Calculated properties

1. an O vacancy holding one H in amorphous In-Ge oxide (In:Ge = 5:1), mean over sites: r2SCAN + transition-state theory (remark: a learned potential made the glass; not checked against measurements; in r2SCAN it would probably ionise first at some sites) log10 of the lowest-barrier hop's rate per second (charge +1, from H on metal to a hydroxyl, at 100 °C) 0.0, log10 of the lowest-barrier hop's rate per second (charge +1, from H on metal to a hydroxyl, at 250 °C) 3.8, log10 of the lowest-barrier hop's rate per second (charge +1, from H on metal to a hydroxyl, at 400 °C) 5.9
2. transition state 2 of the Si(OH)$_3$-NH$_2$ + HF$_2$⁻ reaction in water (Si-N cleavage, silicon nitride cluster model), 2 further explicit waters, etchant at 1 mol/L, associative path; at this point: Si-N breaks: B3LYP-D4/C-PCM Si-N distance (bond to the leaving group) 2.659 Å, magnitude of the imaginary frequency 93 cm-1
3. gaseous Al(NEtMe2), name: (ethyldimethylamine)aluminium: G0W0@ωB97X-D3(BJ)//ωB97X-D3(BJ) (remark: not checked against measurements) binding energy of occupied level 19 (counted from the highest, with levels of like energy grouped) 24.9 eV, binding energy of occupied level 20 (counted from the highest, with levels of like energy grouped) 29.5 eV
4. clean monoclinic HfO$_2$(001) slab, F atom (bonded to B, and to Hf of the surface; F-B 1.45 Å, F-surface Hf 2.29 Å) of intact adsorbed BF3, adsorbate coverage of 0.95 per nm²: r2SCAN on r2SCAN+rVV10 geometries (remark: the surface is metastable, as it has a lower form; partly dissociated, with a bond stretched by over 18%; at best metastable, as a reacted form is lower; a bond of the surface opens) Bader charge of F (ground state) -0.82 e, Bader charge of F (with the core hole, counting its charge) -0.03 e, adsorbate's gain of Bader electrons with the core hole (which overstates the charge transfer) 0.18
5. ordered Hf$_{0.5}$Zr$_{0.5}$O$_2$ (Pc), N–Ga defect pair (N$_{\mathrm{O}}$–Ga$_{\mathrm{Hf}}$), polar orthorhombic phase, Hf and Zr in alternate (001) planes, charge -1, spin 1/2, on the O site with 2 Hf and 1 Zr at a mean 2.11 Å, about C1 symmetry, nucleus: Hf with 6 O at 2.03 to 2.29 Å and 1 N at 2.22 Å, 2.22 Å from the atom with the most spin: DD-PBE0 on HSE06 geometries (remark: this charge is never the stable one; the isotropic part lacks core polarization) isotropic ¹⁷⁷Hf hyperfine coupling a -19.3 MHz, axial ¹⁷⁷Hf hyperfine coupling b (A∥ = a + 2b) -0.74 MHz
6. t-phase ZrO$_2$ (P42/nmc) doped with 6.25% Al (cation-site basis) and 3.12% Cl (anion-site basis), fully relaxed, single Zr$_{30}$Al$_2$O$_{62}$Cl$_2$ SQS: r2SCAN+rVV10 mean Born effective charge of Al 3.08 e, mean Born effective charge of Zr 5.39 e, mean Born effective charge of O -2.67 e, mean Born effective charge of Cl -1.20 e
7. tetragonal SrTiO3 (I4/mcm), Ag on Ti's site, net spin 1 μB at charge -2 and 0 μB at charge -3: DFT-r2SCAN (remark: depends on the cell's size; may include a distortion of the host itself; from an extrapolated curve; such barriers missed their lab check, and real ones can be far lower) classical capture barrier from the configuration-coordinate curves (hole capture at charge -3) 0.28 eV
8. nitrogen adatom layer on the aluminum-terminated Ni$_2$Al$_3$(10-11) surface, surface cell area 1.21 nm²: rev-vdW-DF2 work function (0.8 per nm²) 3.85 eV, mean Bader charge per adsorbate (0.8 per nm²) -2.45 e, work function (2.5 per nm²) 3.88 eV, mean Bader charge per adsorbate (2.5 per nm²) -2.44 e, work function (4.1 per nm²) 4.02 eV, mean Bader charge per adsorbate (4.1 per nm²) -2.42 e